compound & symmetry & method & D(E$_{F}$) with spin-orbit interaction [per eV per atom] \\
\hline
Ir$_{4}$PdY$_{5}$ & P4/mmm & DFT-r2SCAN & 0.35 \\